Calculated properties

## ordered Hf0.5Zr0.5Ta0.75Nb0.25Sn (No. 5)
r²SCAN results
average bond length from Nb to its 8 closest atoms: 2.902 Å
average bond length from Ta to its 8 closest atoms: 2.900 Å

## Ta4NbV2 (No. 11)
GGA-PBEsol results
average bond length from Nb to its 8 closest atoms: 2.778 Å
average bond length from V to its 8 closest atoms: 2.739 Å